Simulation summary

compound & symmetry & case & method & work function [eV] \\
\hline
FeCo$_2$ & P$\bar{6}$m2 & (11$\bar{2}$0) surface plane, 4.9 Å thick film & DFT-PBEsol & 4.4 \\
TiRuNiAl & P4mm & (110) surface plane, 4.3 Å thick film & DFT (r2SCAN) & 4.6 \\